[MACE-MPA-0 (machine-learned potential)] BAlSb₂ (R3m), +1% biaxial strain in the (0001) plane: E_strained − E_unstrained = 1.242 meV/atom, mean in-plane stress σ∥ (positive = tensile) = 0.839 GPa
[PET-OMat-S (machine-learned potential)] GdN (Fm-3m), +1% biaxial strain in the (110) plane, other dimensions held: E_strained − E_unstrained = 3.330 meV/atom, mean in-plane stress σ∥ (positive = tensile) = 3.358 GPa
[DFT-PBE] HfTa₂ZrSi₄ (Pmm2), +2% biaxial strain in the (001) plane (remark: doubtful): E_strained − E_unstrained = 8.836 meV/atom
[PET-OMAD-S+D3(BJ) (machine-learned potential)] InGa7Se4S4 (Cm), +1% uniaxial strain along [010]: E_strained − E_unstrained = 0.602 meV/atom, axial stress under uniaxial loading (tensile positive) = 0.856 GPa
[MACE-MPA-0 (machine-learned potential)] Na6AsPSe8 (P-4), +1.5% biaxial strain in the (001) plane (remark: doubtful): E_strained − E_unstrained = 1.389 meV/atom, mean in-plane stress σ∥ (positive = tensile) = 0.566 GPa
[Stillinger-Weber (force field)] HgZnSe2 (P3m1), -0.5% biaxial strain in the (0001) plane: E_strained − E_unstrained = 0.452 meV/atom, mean in-plane stress σ∥ (positive = tensile) = -0.571 GPa
[PBEsol+D3] Cd₃ZnS₃Se (R3m), +2.4% biaxial strain in the (10-10) plane, other dimensions held: E_strained − E_unstrained = 13.56 meV/atom, mean in-plane stress σ∥ (positive = tensile) = 3.686 GPa
[DFT (LDA)] tetragonal SiS2 (I-42d), -1.5% biaxial strain in the (001) plane: E_strained − E_unstrained = 0.642 meV/atom, mean in-plane stress σ∥ (positive = tensile) = -0.277 GPa
[DFT-PBEsol] HfZrGe₂O₈ (I-4), -1.5% biaxial strain in the (001) plane: E_strained − E_unstrained = 7.433 meV/atom, mean in-plane stress σ∥ (positive = tensile) = -7.462 GPa
[EAM (force field)] CoPtNi₂Al₄ (I4/mmm), -1.5% biaxial strain in the (001) plane: E_strained − E_unstrained = 0.201 meV/atom, mean in-plane stress σ∥ (positive = tensile) = -0.145 GPa
[SevenNet-0+D3(BJ) (machine-learned potential)] HfPtS4 (P2/m), +1.5% biaxial strain in the (100) plane, other dimensions held: E_strained − E_unstrained = 4.074 meV/atom, mean in-plane stress σ∥ (positive = tensile) = 2.221 GPa
[r²SCAN+rVV10] CrZrCN (R3m), -1.5% biaxial strain in the (0001) plane (remark: not the ground state; doubtful): E_strained − E_unstrained = 8.850 meV/atom, mean in-plane stress σ∥ (positive = tensile) = -8.508 GPa